Computed values

PW91 run on LaYRe4Si2C2 (space group Amm2) (remark: doubtful: it includes the strain energy of another functional's geometry) finished: enthalpy of mixing ΔH_mix from the Cmcm end members YRe2SiC and LaRe2SiC = 0.629 meV per atom